Calculated properties

Formula; System; Method; Remark; Core-level Cl 2p binding-energy shift (relative to Cl on O's site at charge +1) [eV]
beta-Ga₂O₃; Cl atom occupying an O lattice site neighboring a Be atom occupying a Ga lattice site (Cl_{O}–Be_{Ga}), charge 0, on the Ga site with 4 O at 1.84 to 1.87 Å and the O site with 3 Ga at 1.84 to 1.94 Å, atom: Cl with 1 Be at 2.21 Å, 2 Ga at 2.35 Å and 2 O at 2.86 to 2.87 Å, part of the defect; HSE06 ΔSCF on r2SCAN geometries; such values missed their lab check, which had only other elements; -0.88